At the DFT (PBE) level, cubic CrF6KRb (space group F-43m) (remark: doubtful: it includes the strain energy of another functional's geometry) shows an energy of mixing from Rb2CrF6 and K2CrF6 in the Fm-3m structure of 3.023 meV/atom.